* initially bare TiN(100), after adsorbing 11.2 I per nm², 0.71 nm² cell: r2SCAN+rVV10 (remark: a rebuilt layer, which a real surface needn't reach; from a provisional projection) average ICOHP of the I-Ti bonds for added I coordinated to 1 Ti -3.57 eV, mean ICOBI per I–Ti bond, added I with 1 Ti neighbours 1.02